Simulation summary

Task: estimate the r2SCAN+rVV10 result for ScAl$_{2}$N$_{3}$ (P6$_{3}$mc).
Answer: calculated largest eigenvalue gap in the neighborhood of the Fermi level 3.575 eV and calculated energy of the lowest unoccupied state relative to the highest occupied state 3.575 eV